formula & case & functional & remark & result \\
\hline
amorphous Ga-Zn oxide (Ga:Zn = 1:2) & H that isn't a hydroxyl's at an O vacancy holding one H (charge 0; with one electron trapped on metals) & DFT-r2SCAN & not checked against measurements; a learned potential made the glass; such forms are almost never the stable ones; some sites may ionize in a larger cell; some sites aren't minima in HSE06 & isotropic ¹H hyperfine coupling (mean over 24 sites) 59 MHz; isotropic ¹H hyperfine coupling (lowest of 24 sites) 0.0 MHz; isotropic ¹H hyperfine coupling (highest of 24 sites) 286 MHz; scatter (1σ) of the isotropic ¹H hyperfine coupling (over 24 sites) 73 MHz; isotropic ¹H hyperfine coupling (mean over the 4 sites where it's bonded to 1 Ga) 60 MHz; isotropic ¹H hyperfine coupling (mean over the 11 sites where it's bonded to 1 Ga and 1 Zn) 38 MHz \\
amorphous In-Zn oxide (In:Zn = 1:5) & H atom (neighbours In at 1.81 Å (which has 4 O), In at 1.92 Å (5 O); nearest O at 2.75 and 2.85 Å) at an O vacancy holding one H (charge 0; as H on metal; the missing O was bonded to 3 In; nearest metals In at 2.1 Å, In at 2.2 Å, In at 2.8 Å, In at 3.5 Å and Zn at 3.6 Å) & LAK on r2SCAN geometries & not checked against measurements; a learned potential made the glass; it may ionize in a larger cell; this form is never the stable one in HSE06 & isotropic ¹H hyperfine coupling 48.4 MHz; principal ¹H hyperfine value (smallest in size) 45.4 MHz; principal ¹H hyperfine value (middle in size) 46.3 MHz; principal ¹H hyperfine value (largest in size) 53.5 MHz \\
InGaZnO4 (amorphous, low density, 4.75 g/cm³) & H atom (neighbours Zn at 1.77 Å (which has 3 O), In at 1.88 Å (4 O); nearest O at 2.80 and 2.83 Å) at an O vacancy with one H 3.1 Å away (charge 0; as H on metal; the missing O was bonded to 1 In, 1 Ga and 1 Zn; the metals nearest to the vacant site are In at 1.7 Å, Zn at 2.2 Å, Zn at 3.2 Å, In at 3.4 Å and Ga at 3.4 Å) & LAK on r2SCAN geometries & not checked against measurements; a learned potential made the glass; this form is never the stable one in HSE06 & isotropic ¹H hyperfine coupling 25.2 MHz; principal ¹H hyperfine value (smallest in size) 23.6 MHz; principal ¹H hyperfine value (middle in size) 24.2 MHz; principal ¹H hyperfine value (largest in size) 27.8 MHz \\